Simulation summary

At the HSE06 hybrid DFT level, defect complex of an oxygen vacancy and an added nitrogen atom near the a-Al₂O₃/a-InGa₃Zn₂O₈ heterointerface (1.1 Å into the a-InGa₃Zn₂O₈ from interface 1) (remark: one site in one model; a lower structure may be missing; includes a wider rearrangement of the stack; an unsure charge correction; its depth differs with its charge; not checked against measurements) shows a binding energy (positive if bound) relative to a free N atom (Fermi level at the VBM of amorphous InGa3Zn2O8) of 6.13 eV and a binding energy (positive if bound) relative to a free N atom (Fermi level at mid-gap of amorphous InGa3Zn2O8) of 3.27 eV. According to PBE0-D3(BJ), gaseous [B(NHtBu)3]2 (remark: a species has a lower, rearranged form) has a dipole moment of 0.00 D, a HOMO energy of -5.92 eV, a calculated HOMO-LUMO gap of 5.62 eV, a zero-point energy of 2214.5 kJ/mol, a standard entropy at 298 K of 1009 J/(mol K) and a harmonic wavenumber of the strongest infrared band of 1532 cm-1. According to r2SCAN meta-GGA, Bi₇Cu₄S₁₂ (space group C2/m) (structure optimized with r2SCAN, axes chosen so that a > c > b) has a mean Fermi velocity of 5.04 ×10⁵ m/s. At the RPBE-D3//r2SCAN+rVV10 level, F* on clean MgO(100) (adsorbate surface density 0.71 × 10¹⁸ m⁻²) (remark: not checked against measurements) shows an adsorption energy (negative if bound) of -2.04 eV and an adsorption energy (against half a free F2 molecule) of -1.06 eV. According to transition-state theory with Eckart tunneling on PW6B95-D3(BJ)//ωB97X-D3(BJ), the gas-phase ligand-exchange reaction CuCl + Si₂H₆ → CuH + SiH₃SiH₂Cl (remark: not checked against measurements) has a log10 of the rate constant in cm³ molecule⁻¹ s⁻¹ (100 °C, high-pressure limit) of -14.7, a log10 of the rate constant in cm³ molecule⁻¹ s⁻¹ (200 °C, high-pressure limit) of -14.2, a log10 of the rate constant in cm³ molecule⁻¹ s⁻¹ (300 °C, high-pressure limit) of -14.0 and a log10 of the rate constant in cm³ molecule⁻¹ s⁻¹ (400 °C, high-pressure limit) of -13.8. At the RPBE//rev-vdW-DF2 level, the reaction CHNH2* → NH2* + CH* on Al/Ir-terminated IrAl(110) (remark: not checked against measurements) shows a reaction energy (each species adsorbed separately) of 0.42 eV. At the HSE06 (relaxed in HSE06) + transition-state theory with r2SCAN prefactors level, H_i in amorphous InGaZnO₄ with a low mass density of 4.75 g/cm³ (N = 168 atoms, sample 7) (remark: a learned potential made the glass; the activation energy is too high, to judge by measurements) shows a log10 of the defect's diffusivity in cm²/s (at 100 °C, Fermi level at the conduction band minimum, with trapping at charge -1) of -22.5, a log10 of the defect's diffusivity in cm²/s (at 200 °C, Fermi level at the conduction band minimum, with trapping at charge -1) of -18.0, a log10 of the defect's diffusivity in cm²/s (at 300 °C, Fermi level at the conduction band minimum, with trapping at charge -1) of -15.0 and a log10 of the defect's diffusivity in cm²/s (at 400 °C, Fermi level at the conduction band minimum, with trapping at charge -1) of -13.0. According to ωB97M-V/SMD//B3LYP-D4, the aqueous cleavage of the Si-N bond of Si(OSiH3)(NH2)2-NHSiH3 (a cluster model of silicon oxynitride) by acid hydrolysis with H3O⁺ (3 further explicit waters, etchant at 1 mol/L, associative path) (remark: this method missed its lab check) has a Gibbs energy of the reactant complex relative to the separated reactants (25 °C) of -6.3 kJ/mol, a Gibbs energy of the first transition state relative to the separated reactants (Si-O forms, 25 °C) of 7.4 kJ/mol, a Gibbs energy of the first intermediate relative to the separated reactants (adduct, 25 °C) of -13.1 kJ/mol, a Gibbs energy of the second intermediate relative to the separated reactants (adduct, 25 °C) of 0.3 kJ/mol, a Gibbs energy of the third intermediate relative to the separated reactants (adduct, 25 °C) of -58.0 kJ/mol and a Gibbs energy of the fourth transition state relative to the separated reactants (Si-O forms, 25 °C) of -22.6 kJ/mol. At the binary-encounter-Bethe (BEB) theory on Hartree-Fock orbitals with an ωB97M-V threshold level, gaseous CF3OH (name: trifluoromethanol) (remark: not checked against measurements) shows an electron-impact ionization rate coefficient (Maxwellian electrons, kT = 2 eV) of 9.3e-18 m³/s, an electron-impact ionization rate coefficient (Maxwellian electrons, kT = 3 eV) of 1.6e-16 m³/s, an electron-impact ionization rate coefficient (Maxwellian electrons, kT = 5 eV) of 2.1e-15 m³/s and an electron-impact ionization rate coefficient (Maxwellian electrons, kT = 10 eV) of 2e-14 m³/s. At the CCSD(T) with measured sublimation enthalpies level, the reaction MoO2Br2(g) + 3/2 N2H4(g) → Mo(s) + 3/2 N2(g) + 2 HBr(g) + 2 H2O(g) shows a reaction enthalpy at 298 K of -1.99 eV. At the r2SCAN + a wind-force scattering model level, the Ga solute–vacancy exchange jump into a neighboring Nb site of niobium (Nb) (space group Im3̄m) (migration path of 2.86 Å, initial-to-final site vector (0.5, 0.5, 0.5) in crystal coordinates) (remark: this method missed its lab check; its sign is often wrong in transition metals) shows an electron-wind coefficient K, the wind's effective charge times the resistivity (negative if pushed along the electron flow) (current along the jump) of 61 μΩ cm. According to HSE06 hybrid DFT, B on O's site in Si2ON2 (space group Cmc21) has a zero phonon line (hole capture at charge -1) of 3.68 eV, a relaxation energy (hole capture at charge -1) of 0.91 eV, a mean phonon energy (hole capture at charge -1) of 79 meV, a lower bound on the Huang Rhys factor (hole capture at charge -1) of 11.6, a classical barrier to nonradiative capture (hole capture at charge -1) of 2.09 eV and an emission peak if radiative (hole capture at charge -1) of 2.76 eV. At the LAK + Boltzmann transport with a constant mean free path level, MgCu2-type Al₂Lu (geometry optimized at the r²SCAN level) (remark: the same calculation in r2SCAN missed its lab check) shows an ordinary weak-field Hall coefficient at 295 K (negative if electron-like) of 3.09 ×10⁻¹⁰ m³/C. At the HSE06 hybrid DFT level, Cu on the Si site in alpha-quartz silica (charge +1, spin 2, about C2 symmetry, nucleus: Cu with 4 O at 1.74 to 1.99 Å, part of the defect and with the most spin) (remark: a lower, rearranged state exists) shows a net spin on the atom (in its Voronoi cell) of 0.945 electrons, a net s spin on the atom (in its PAW sphere) of 0.014 electrons, a net p spin on the atom (in its PAW sphere) of -0.006 electrons and a net d spin on the atom (in its PAW sphere) of 0.949 electrons. According to rev-vdW-DF2, Zr in place of one Co atom 3.8 Å below the Si-terminated CoSi2(111) surface (Zr relaxes off the site) (remark: a host atom moved far off its site) has a height of Zr above the clean surface's top atoms of -2.92 Å, a displacement of Zr from the lattice site of 0.86 Å, a distance from Zr to the nearest Si of 2.55 Å, a Bader charge of Zr of 1.23 e and a largest displacement of a host atom of 1.24 Å. At the r2SCAN+rVV10 level, a surface O atom (bonded to 3 Al; accepting an H bond from O; 2.9 Å below the adsorbate-free surface's top heavy atom) beside intact adsorbed GeCl4 on amorphous Al2O3 with 7.2 OH per nm² (coverage 0.90 per nm²) (remark: one small patch, and a learned potential made the glass; the surface is metastable, as it has a lower form; a bond of the surface opens) shows a shortest bond length O-Al of 1.79 Å, a longest bond length O-Al of 1.93 Å and a hydrogen-bond length from H to its acceptor (accepted from O) of 1.54 Å. At the B2GP-PLYP-D3(BJ)//ωB97X-D3(BJ) level, the gas-phase dissociation ZrCp(NH2)2 → ZrCp(NH2) + NH2 (remark: not checked against measurements) shows a bond dissociation energy at 0 K of 4.36 eV. At the optB88-vdW//rev-vdW-DF2 level, breakdown of AlH₂(CH₃) already adsorbed on Al/Sc-terminated Al₃Sc(111) into AlH₂* and CH₃* (remark: the same calculation in rev-vdW-DF2 missed its lab check) shows an activation barrier from the adsorbed reactant of 0.82 eV and an energy of the transition state relative to the gas-phase reactant of -1.11 eV. At the ωB97M-V//r2SCAN+rVV10 level, the etch step *Ga + *NH2 + HF(g) → *Ga-F + NH3(g) (HF turning NH2 into NH3) on GaN(0001), with NH2 on three in four of the top Ga atoms and NH3 on the rest (1.05 nm² cell) (remark: not checked against measurements; the polar slab has an unscreened field) shows an adsorption energy before reaction (negative if bound) of -0.36 eV, a reaction energy (from the separated reactants to the separated products) of -1.24 eV, a reaction energy (from the separated reactants to the separated products, at the best site found) of -1.24 eV and a reaction energy (from the separated reactants to the adsorbed products, before desorption) of -0.03 eV. At the transition-state theory on ωB97M(2)//PBE0-D3(BJ) level, the gas-phase reaction Si2Cl6 + H2O → Si(SiCl3)Cl2(OH) + HCl (remark: not checked against measurements; the barrier from the reactants' complex may be much higher) shows a log10 of the rate per molecule in s⁻¹ under 100 Pa of the co-reactant (200 °C) of -5.3, a log10 of the rate per molecule in s⁻¹ under 100 Pa of the co-reactant (300 °C) of -3.9 and a log10 of the rate per molecule in s⁻¹ under 100 Pa of the co-reactant (400 °C) of -2.9. According to ωB97M(2)//PBE0-D3(BJ), the gas-phase reaction WF6(NH3) → WF6 + NH3 (remark: this method missed its lab check) has a bond dissociation enthalpy at 298 K of 44.3 kJ/mol. At the optB88-vdW//rev-vdW-DF2 level, the elementary step H₂O* → OH* + H* on O-covered Ru(101̄5) with 13.3 preadsorbed O atoms per nm² (in-plane cell area 1.35 nm²) (remark: the same calculation in rev-vdW-DF2 missed its lab check on clean surfaces' barriers; the barrier may be too high, as the path starts above the reactants' lowest state; the layer rearranges into a higher form than its reference, and a lower one may exist; the search may have missed a lower arrangement of the layer) shows an energy of the transition state relative to the gas-phase reactant of 1.30 eV and an energy of the transition state less that on the clean surface, both relative to the gas of 1.59 eV. At the r2SCAN meta-GGA level, hcp Hf (101̄3)[12̄10] symmetric tilt grain boundary (remark: not checked against measurements) shows a work of separation to the crystal's plain, relaxed faces of 3.75 J/m² and a work of cleaving the perfect crystal on the boundary's planes of 4.17 J/m². At the CCSD(T)//ωB97X-D3(BJ) level, the SiF₂ + I channel of gas-phase SiF₂I dissociation (remark: not checked against measurements) shows a bond dissociation energy at 0 K of 1.06 eV.